First-principles data

Calculations on trigonal Zn6Se5Te (P-3m1) with vdW-DF-C09 (remark: doubtful: it includes the strain energy of another functional's geometry) yield a ΔE_f of -0.4 eV per atom.
Calculations on trigonal BiPd2Te3 (P-3m1) with DFT (PBEsol) yield a DOS within ~0.4 eV of E_F of 0.488 states/eV per atom, a G_VRH of 22.02 GPa, a Hill Young's modulus E_H of 59.27 GPa, a second-order elastic constant C11 of 99.86 GPa, a second-order elastic constant C12 of 51.23 GPa and a second-order elastic constant C13 of 51.94 GPa.